PBEsol gives Rb2CuAuC4 [#123] (superlattice period 2 + 2) (remark: doubtful: differences from other cells or methods may come from unequal k-meshes, smearings or other settings) a reflectivity R(λ = 589 nm) of 23.72 %, a refractive index n (λ = 589 nm) of 2.821 and a 589 nm extinction coefficient of 0.438.

v2-sregTM predicts that Sc2RuLi [#225] has a density of electronic states g(E) within roughly 0.4 eV on either side of the Fermi level of 0.647 states/eV per atom.

r2SCAN predicts that Ba2Mg4CoPt [#38] (superlattice period 1 + 1) has a calculated bandgap of 0.00 eV.

optB88-vdW predicts that CaCdP [C2/m] (remark: doubtful: it includes the strain energy of another functional's geometry) has an enthalpy of formation of -0.78 eV/atom.

MS2 predicts that Al2NbVO8 [#216] (superlattice period 1 + 1) has a direction-averaged hole mass m_h (harmonic mean) of 1.571 m_0.

PET-OMat-S (machine-learned potential) gives Zr2Mn2Co2SnPb [#31] (superlattice period 2 + 2) an enthalpy of formation of -0.06 eV/atom.

r2SCAN predicts that WIr4 [#87] has a density of electronic states g(E) within roughly 0.4 eV on either side of the Fermi level of 0.817 states/eV per atom.

HSE06 predicts that ordered YSn0.5Ge0.5 [#12] (superlattice period 2 + 2) has a density of electronic states g(E) within roughly 0.4 eV on either side of the Fermi level of 0.412 states/eV per atom.